First-principles data

Crystal & Symmetry & System & Theory & Result \\
\hline
Tc2NiRu & Cmcm, #63 & - & r2SCAN & crystal density 11.34 g/cm^3; formation energy with respect to competing phases 13 meV/atom; E_coh per atom 5.94 eV per atom; D(EF) 0.71 per eV per atom \\
Cu15TaNb4S20 & P-42m, #111 & (100) surface plane & r2SCAN & surface formation energy 0.57 J m⁻² \\
Al3VO6 & P-1, #2 & ion: H, by: interstitial, directions: 1 & r²SCAN+U (on a learned potential's structures, which DFT didn't relax again where its forces were small, with any size correction from that potential's own relaxations) & diffusion barrier of interstitial hydrogen along the most favourable path 0.21 eV \\
MgPd8Sb2 & Immm & (012) surface & r2SCAN & E_vac − EF 4.44 eV \\
CaPtMoO6 & P312, #149 & - & r²SCAN+rVV10 & bulk modulus K 114 GPa \\
SrSiO3 & P2_12_12_1, #19 & - & HSE06 & theoretical band-gap energy 6.57 eV \\
SbTe2 & C2/m, #12 & - & r²SCAN+D4 & crystal density 6.22 g/cm^3; D(EF) 0.321 per eV per atom \\
Ta3VN4 & P-6m2, #187 & dilute Cu impurity & r2SCAN & ΔH_sol(Cu) 2.32 eV; Cu dissolution enthalpy under solute-saturated conditions 2.32 eV; ΔV_rel(Cu) -1.9 Å³; ΔH_sol(saturation) − ΔH_sol(elemental reference) 0.00 eV \\